Computed values

diamond cubic Si (Fd-3m), Al on Si's site next to Au on Si's site, charge +1, spin 1/2, about Cs symmetry, nucleus: Si with 4 Si at 2.35 to 2.36 Å, 3.74 Å from the atom with the most spin, mean of 2 alike by HSE -> Voronoi spin population of the atom 0.030 electrons, Ns↑ − Ns↓ in the atom's PAW sphere 0.002 electrons, Np↑ − Np↓ in the atom's PAW sphere 0.013 electrons, Nd↑ − Nd↓ in the atom's PAW sphere 0.001 electrons
cubic zinc(II) selenide (#216), Shockley partial with its Burgers vector at 90° to the dislocation line, slip vector 1/6⟨112⟩ on (111), dislocation line ∥ ⟨110⟩, minimum-energy core of those found, 19 Å between the two cores of the dipole by r²SCAN (remark: not checked against measurements) -> length of the shortest zinc-selenium bond at the Zn core 2.34 Å, max. Zn-Se bond length, Zn core 2.61 Å
dissociative electron capture by gaseous InH3(NH3) to form atomic hydrogen and InH2(NH3)⁻ (a loose cluster of fragments) by PBE0-D3(BJ)//ωB97X-D3(BJ) (remark: not checked against measurements) -> thermodynamic threshold energy at 0 K 2.06 eV
amorphous InGaZnO4 of low density (5.53 g/cm³), O atom (bonded to 2 In and 1 Ga at 1.84 to 2.16 Å), defect-free, quenched sample 4 by r2SCAN with semicore states (remark: such values missed their lab check; a learned potential made the glass) -> ¹⁷O QCC (C_Q) 4.60 MHz
cyclo[C(CH2CH)CH(O)CHCHCHCH](ads) on Ru(10-11) by r2SCAN+rVV10//rev-vdW-DF2 (remark: the same calculation in rev-vdW-DF2 missed its lab check) -> ΔE_form with CH4, H2O and H2 gases as the energy reference 6.59 eV
gas-phase DEA channel CH3CCl3 + e⁻ → CCl3 + CH3⁻, parent molecule: 1,1,1-trichloroethane by CCSD(T)//ωB97X-D3(BJ) (remark: not checked against measurements) -> thermodynamic threshold energy at 0 K 3.63 eV
free-standing HfO2 slab (parent phase: monoclinic P21/c, orientation: (-111), cation layers: 6), 2×1 cell, bare, doped with 2 Al for Hf and 1 O vacancy per 87 Å² cell, dopants in the outermost cation layer by LDA on r2SCAN+rVV10 geometries (remark: the same calculation in r2SCAN+rVV10 missed its lab check) -> segregation energy E_seg relative to the slab centre (negative = favourable) -0.970 eV per Al
rearranged NH2/NH-terminated amorphous Si3N4 after adsorption of 6.9 HCl/nm², surface unit cell of 1.16 nm² by r2SCAN+rVV10 (remark: a rebuilt layer, which a real surface needn't reach; one patch of a glass that a learned potential made) -> mean Bader charge of added H bonded to 1 N 0.46 e, mean H-N bond distance for added H coordinated to 1 N 1.034 Å